Calculated properties

Calculations on the Lu-Zn compound LuZn3 (Pnma, No. 62) (r2SCAN cell and atomic positions, with c > a > b) with HSE06 yield a ballistic-limit conductance per cross-sectional area, current crossing the (111) plane of 0.506 ×10¹⁵ S/m². Calculations on Ge on the Li site in ferroelectric lithium metatantalate (R3c, No. 161) with DD-RSH-CAM yield an E(1+/3+) - E_VBM of 4.94 eV and an E_CBM - E(1+/3+) of 1.68 eV. With rev-vdW-DF2, we obtain for the band of the symmetric Mo-O stretch of O bonded to Mo (one mode per cell) at the reacting site after the step Si-H* + MoO2Cl2 → Si-MoO2Cl* + HCl on H-passivated Si(110) surface with one H bonded to each top-layer Si (lateral cell size 1.3 nm²) (remark: the product may have lower forms) a harmonic wavenumber of 977 1/cm. Calculations on Ag on Ni's site in B2 NiAl (Pm-3m) with PBEsol (remark: not checked against measurements) yield a hydrostatic strain-induced shift in formation energy at ΔV/V = -1.5% of 132 meV, a hydrostatic strain-induced shift in formation energy at ΔV/V = +1.5% of -127 meV, a strain-induced change in formation energy, (001) biaxial strain of -2% of 127 meV, a strain-induced change in formation energy, (001) biaxial strain of +2% of -114 meV, a formation energy relative to the unstrained crystal at -1% strain under [100] uniaxial stress of 18 meV and a formation energy relative to the unstrained crystal at +1% strain under [100] uniaxial stress of -18 meV. With PBE0-D3(BJ)//ωB97X-D3(BJ), we obtain for the reactant complex of the gas-phase oxidative addition MoCp2 + SiH4 → MoH(SiH3)Cp2 (triplet) (remark: not checked against measurements) a H_rel (298 K, separated reactants as zero) of -10.9 kJ/mol. Calculations on a vacancy of Al next to a vacancy of O in theta-Al2O3 (C2/m) (in its lowest form at each charge) with DD-r2SCAN (remark: not checked against measurements) yield a relaxation volume in charge state -1 with the Fermi level at the valence band maximum of -2.7 Å3, a ΔV_rel (q = -1, EF = EC) of -10.0 Å3, a dΔE_f/dε for (001) in-plane biaxial strain (positive in tension), q = -1, εF = 0 at the VBM of 207 meV/% and a strain coefficient of the formation energy for uniaxial stress along [100], tension positive, charge state q = -1, EF = VBM of -15 meV/%. Calculations on an O atom (bonded to 2 Ga and 1 Zn; 3.21 Å from the defect) at interstitial H (charge -1; as H on metal; nearest metals Ga at 1.6 Å, Zn at 1.8 Å, Zn at 2.5 Å, Ga at 2.6 Å and Zn at 2.7 Å) in amorphous InGaZnO4 quenched at 3 K/ps with r2SCAN (remark: such values missed their lab check; a learned potential made the glass; usually not the lowest form at this charge) yield a ¹⁷O quadrupole coupling C_Q (eQV_zz/h) of 5.69 MHz and an asymmetry ηQ of the quadrupole coupling tensor of 0.22. Calculations on the aqueous cleavage of the Y-O bond of YCl2(H2O)-OY(OH)2(H2O) (a cluster model of Y2O3) by F⁻ (3 further explicit waters, etchant at 1 mol/L, a path on which the metal first binds the new group) with PBE0-D3(BJ)/SMD//B3LYP-D4 (remark: this method missed its lab check; the change with temperature is unreliable; the metal has fewer neighbors than in many solids, so may react far more easily than its film; the metal may hold too few waters; ωB97M-V's barriers on metals are below measured ones; forms with a further bridge, which can be much lower, were left out) yield a log10 of the per-bond transition state theory rate in s⁻¹ at 80 °C in 1 M etchant of 6.6.